Simulation summary

formula & system & method & remark & result \\
\hline
oxygen vacancy near the HfO$_{2}$/GaAs(110) interface & d = 4.2 Å from interface 1 (upper GaAs(110)/a-HfO$_{2}$ interface) into amorphous HfO$_{2}$, coordinated by 4 Hf & HSE06 & one site in one model; includes a wider rearrangement of the stack; this method missed its lab check & U_eff (q = -1) 0.40 eV \\
initially clean Mo(110) with 7.2 Br atoms added per nm² & recoil ejection of MoBr from the surface, outward-normal kick to the whole MoBr group incl. shared ligands, 10 Mo-Mo, 1 Mo-Br and 2 Br-Mo bonds to the surface, Mo 2.07 Å below the highest atom, 0.84 nm² cell, 0 K & PBEsol on r²SCAN geometries & the same calculation in r2SCAN missed its lab check on differences between elements' cohesive energies & single-point removal energy of neutral MoBr with no geometry optimization 9.85 eV \\